amorphous InGaZnO4, O atom (bonded to 1 In and 2 Ga; 3.83 Å from the defect) at interstitial H (charge -1; as a hydroxyl; nearest metals Zn at 2.4 Å, In at 2.6 Å, In at 2.6 Å, Zn at 2.8 Å and In at 3.2 Å)
functional: r2SCAN meta-GGA
remark: not checked against measurements; a learned potential made the glass; it may ionize in a larger cell; metals trap two of the electrons, and in HSE06 such forms are almost never as stable as charge +1; includes a lasting rearrangement of the glass; without the cell's charged background, about 0.2 eV higher per unit of positive charge; with the core hole its sign may differ
initial-state O 1s core-level shift (CLS) from the mean O binding energy in the defect-free film: 0.06 eV
initial-state chemical shift of the O 1s XPS binding energy from the same atom's defect-free value: 0.14 eV